{"compound": "the reaction Ir(CH2CH)(acac)* → Ir(CH2CH)* + acac* on Ir(100)", "system": "acac: acetylacetonate", "method": "rev-vdW-DF2", "remark": "this method missed its lab check", "barrier height from the adsorbed reactant to the transition state [eV]": 0.88}
{"compound": "alpha-quartz SiO2", "system": "complex of an Al substitutional on Si and a Sn substitutional on Si, charge +1, spin 1, about C1 symmetry, nucleus: Al with 4 O at 1.67 to 1.81 Å, part of the defect, 1.81 Å from the atom with the most spin", "method": "HSE06 hybrid DFT", "remark": "HSE06, which gave the structure, may spread the hole too far; the isotropic part lacks core polarization", "isotropic component of the aluminum-27 hyperfine interaction [MHz]": -28.0, "²⁷Al anisotropic hyperfine constant b (A∥ = a + 2b) [MHz]": -0.76}
{"compound": "amorphous InGaZnO_x (In/Ga/Zn molar ratio 3/2/1)", "system": "mean spectrum of 8 random O atoms, defect-free, quenched sample 3, 1 eV broadening, energy scale calibrated to ZnO's measured peak", "method": "r²SCAN with half a core hole", "remark": "such values missed their lab check; a learned potential made the glass", "O K-edge onset energy (σ = 0.25 Mb) [eV]": 531.99, "centre of gravity of the oxygen K-edge X-ray absorption spectrum over 528–548 eV [eV]": 538.87, "O K-edge XAS peak position (1st of 2 peaks) [eV]": 534.2, "energy of the 2nd of 2 maxima in the oxygen K-edge X-ray absorption spectrum [eV]": 538.8}
{"compound": "one H substituting for O in amorphous In-Ga-Zn oxide (In:Ga:Zn = 3:1:1)", "system": "21 sampled sites that can trap electrons, Fermi level at the conduction band minimum", "method": "r2SCAN meta-GGA", "remark": "a learned potential made the glass; not checked against measurements", "sites stable in the +1 charge state, as a share of all sites [%]": 100}
{"compound": "bare wurtzite ZnO(10-10)", "system": "recoil ejection of Zn from the surface, kick 25° from the outward normal at a random open azimuth to the Zn atom, which has 3 Zn-O bonds to the surface and lies 0.34 Å below the highest atom, 1.34 nm² cell at 0 K, one trajectory after a recoil of 9.671 eV", "method": "r²SCAN molecular dynamics", "change in potential energy ΔU at t = 141.49 fs [eV]": 7.80, "change in potential energy ΔU at t = 180.09 fs [eV]": 7.19}
{"compound": "gaseous InH2Et", "system": "name: ethyldihydridoindium", "method": "binary-encounter-Bethe (BEB) theory on G0W0 levels//ωB97X-D3(BJ)", "remark": "not checked against measurements", "electron impact energy at maximum σ_ion [eV]": 72}
{"compound": "non-crystalline In-Ga oxide of metal composition In:Ga = 1:2", "system": "O atom (bonded to 3 Ga; 2.11 Å from the defect) at an O vacancy holding one H (charge +1; as H on metal; the missing O was bonded to 1 In and 2 Ga; nearest metals Ga at 1.8 Å, Ga at 1.9 Å, In at 2.1 Å, Ga at 3.0 Å and Ga at 3.3 Å)", "method": "HSE06 on r²SCAN geometries", "remark": "such values missed their lab check; a learned potential made the glass", "C_Q (e²qQ/h) of ¹⁷O [MHz]": 4.92}
{"compound": "bare Mo(110)", "system": "Hf atom (bonded to 4 N) of intact adsorbed Hf(NEtMe)4, coverage 0.65 per nm²", "method": "PBEsol ΔSCF on r²SCAN+rVV10 geometries", "remark": "its lab check passed, but had no case like this; its calibration, in a metal, may not carry over; less sure for a transition metal in a compound", "Hf 4f7/2 core-level binding energy (CLBE, Fermi-level reference, aligned to one measured peak) [eV]": 15.12}
{"compound": "the reaction Ti(CH3)Cl3* → TiCl3* + CH3* on Al-terminated Al3Ti(110) precovered with 17.1 H per nm²", "system": "1.4 nm² cell", "method": "optB88-vdW//rev-vdW-DF2", "remark": "the same calculation in rev-vdW-DF2 missed its lab check on clean surfaces' barriers; the saddle has no imaginary mode on a rigid slab; the layer rearranges into a higher form than its reference, and a lower one may exist; the search may have missed a lower arrangement of the layer; it binds differently on the clean surface", "change in apparent activation energy relative to the clean surface, both measured from the gas phase [eV]": 0.65}
{"compound": "rock-salt MgO", "system": "N substitutional on O, net spin 1 μB at charge 0 and 0 μB at charge -1", "method": "DD-r²SCAN", "remark": "such values missed their lab check", "vertical emission energy for recombination of a conduction band electron with the defect in charge state 0 [eV]": 3.55, "vertical absorption energy for exciting an electron from the defect at charge -1 to the conduction band [eV]": 6.31, "vertical photoluminescence energy for hole capture at charge -1 [eV]": 2.32, "vertical excitation energy from the VBM to the defect level, initial charge state 0 [eV]": 5.07}
{"compound": "surface reaction AlCl3(ads) → AlCl2(ads) + Cl(ads) on Al/Ni-terminated NiAl(110) with 22.4 Ni adatoms per nm²", "system": "0.94 nm² cell", "method": "harmonic transition-state theory on r²SCAN+rVV10//rev-vdW-DF2", "remark": "the same calculation in rev-vdW-DF2 missed its lab check on clean surfaces' barriers; may include the slab's own magnetism; may be too fast, as any rise to the separated fragments isn't counted", "log10 of the fraction of gas-phase collisions with the surface that lead to reaction at 300 °C": 0.0}
{"compound": "polar orthorhombic HfO2 (space group 29) with cation-site Sc at 12.5% and compensating O vacancies on 3.12% of the O sublattice", "system": "clamped to the polar phase's (001) plane at +2% biaxial strain, in its own lowest orientation, one quasi-random Hf28Sc4O62 cell", "method": "DFT (PBEsol)", "remark": "not checked against measurements", "computed band-gap energy (counting any defect levels) [eV]": 3.9}
{"compound": "added nitrogen atom in amorphous Al60Ti40", "system": "in one cell, at the highest saddle of the easiest endless path, with nearby atoms Al 1.86, Al 1.92, Ti 1.97, Ti 2.00, Ti 2.49 Å away", "method": "r2SCAN meta-GGA", "remark": "a learned potential made the glass", "AIM charge of N [e]": -2.19, "estimated partial volume per N atom [Å³]": 6.9, "change in the cell's magnetic moment on adding N [μ_B]": 0.92, "displacement of the most displaced host atom (Al) [Å]": 0.68}
{"compound": "clean Ru(0001)", "system": "band of the Si-F stretch of F bonded to Si (the higher in wavenumber of 2 such; one mode per cell) at the reacting site before the step F* + SiF3* → SiF4 (earlier: SiF4 dissociates at its bond to F), 1.0 nm² cell", "method": "r²SCAN+rVV10", "mean length of the bonds involved in the stretch [Å]": 1.584, "Cartesian interatomic force constant along the bond [eV/Å²]": 31.4}
{"compound": "precursor complex in the gas-phase ligand metathesis of YCl3 with AlH(CH3)2 giving YHCl2 and Al(CH3)2Cl", "system": "singlet", "method": "ωB97M-V//ωB97X-D3(BJ)", "remark": "not checked against measurements", "enthalpy relative to the separated reactants at 298 K [kJ mol⁻¹]": -134.8}
{"compound": "amorphous InGaZnO_x (In/Ga/Zn molar ratio 1/3/2)", "system": "Ga atom (bonded to 4 O at 1.78 to 1.88 Å), defect-free, quenched sample 8", "method": "LAK on r²SCAN geometries", "remark": "such values missed their lab check; a learned potential made the glass", "⁷¹Ga quadrupolar coupling constant C_Q [MHz]": -18.9}
{"compound": "AlN(10-10), with one OH on each top Al and one H on each top N", "system": "surface O atom (bonded to Al, and to W of the adsorbate; level with the adsorbate-free surface's top heavy atom) beside intact adsorbed WF6, coverage 1.08 per nm²", "method": "PBEsol ΔSCF on r²SCAN+rVV10 geometries", "remark": "its lab check passed, but had no case like this; the surface is metastable, as it has a lower form; partly dissociated, with a bond stretched by over 18%; at best metastable, as a reacted form is lower; a bond of the surface opens", "O 1s BE (vs. E_vac of the adsorbate-free surface, one-point calibration to experiment) [eV]": 536.49}
{"compound": "the gas-phase protolysis Nb(NH2)3Cl2 + NH3 → Nb(NH2)4Cl + HCl", "method": "ωB97X-D3(BJ)", "entropy change of the reaction at 298 K and 1 bar [J/(mol K)]": -16.0, "zero-point vibrational energy contribution to the heat of reaction [kJ mol⁻¹]": -7.8}
{"compound": "rhombohedral LaAlO3", "system": "complex of a F substitutional on O and a N substitutional on O, charge 0", "method": "r2SCAN meta-GGA", "remark": "such values missed their lab check, which had only other elements", "initial-state Al 2p BE shift vs. pristine bulk (one atom, 1.4 Å from defect center) [eV]": -0.14, "lanthanum 3d initial-state core-level shift (CLS) in binding energy with respect to the pristine crystal, for the one atom with the lower value among 2 inequivalent types 2.3 Å from the center of the defect [eV]": -0.19, "initial-state chemical shift of the lanthanum 3d binding energy, referenced to the perfect lattice, for the atom with the higher value of 2 distinct kinds lying 2.3 Å from the centre of the defect [eV]": 0.02, "initial-state Al 2p BE shift vs. pristine bulk (one atom, 3.0 Å from defect center) [eV]": -0.32, "initial-state Al 2p BE shift vs. pristine bulk (one atom, 3.1 Å from defect center) [eV]": 0.28, "lanthanum 3d initial-state core-level shift (CLS) in binding energy with respect to the pristine crystal, for the one atom with the lower value among 2 inequivalent types 3.5 Å from the center of the defect [eV]": -0.27}
{"compound": "silver interstitial in amorphous W39Si23N38", "system": "relaxed from the largest voids, mean over sites", "method": "PBEsol on r²SCAN geometries", "remark": "not checked against measurements; a learned potential made the glass; an estimate, as the glass settled further at some sites", "E_sol vs. bulk Ag [eV]": 0.68}
{"compound": "bare β-Si3N4(0001)", "system": "N atom (bonded to H and 2 Si, and to Si of the surface) of intact adsorbed SiMe3(NHSiMe3), coverage 0.67 per nm²", "method": "HSE06 ΔSCF on r²SCAN+rVV10 geometries", "remark": "its lab check passed, but had no case like this; the surface is metastable, as it has a lower form; at best metastable, as a reacted form is lower", "N 1s BE (vs. E_vac of the adsorbate-free surface, one-point calibration to experiment) [eV]": 405.23, "E_B(N 1s) − E_B(substrate N 1s) [eV]": 2.57}
{"compound": "clean Pt(111)", "system": "O atom (bonded to 3 Pt of the surface) of reacted N2O (split into N2 (on Pt) and O (on Pt)), coverage 0.94 per nm²", "method": "r²SCAN on r²SCAN+rVV10 geometries", "remark": "other products may be lower", "O Bader charge (ground state) [e]": -0.70, "final-state Bader charge of O, including the core-hole charge [e]": -0.61, "adsorbate Bader electron gain in the core-hole state (overstates charge transfer)": 0.92}
{"compound": "monoclinic HfO2(-111) hydroxylated to 2.3 bridged and 2.3 terminal OH groups/nm²", "system": "C atom (bonded to 3 H and N; one of 4 alike) of intact adsorbed SiH2(NMe2)2, coverage 0.76 per nm²", "method": "r²SCAN+rVV10", "remark": "a bond of the surface opens", "min. C-H bond distance [Å]": 1.09, "longest C–H bond length [Å]": 1.10, "C-N bond distance [Å]": 1.45, "Δz above the uppermost heavy atom of the adsorbate-free surface [Å]": 2.2}
{"compound": "Si(111), with one H on each top Si atom", "system": "etch step (*Si)3SiCl + HF(g) → (*Si)2SiClF + *SiH (HF breaking the Si-Si back bond), 1.15 nm² cell", "method": "r²SCAN+rVV10", "remark": "not checked against measurements", "adsorption energy of the pre-reaction complex (negative if exothermic) [eV]": -0.23}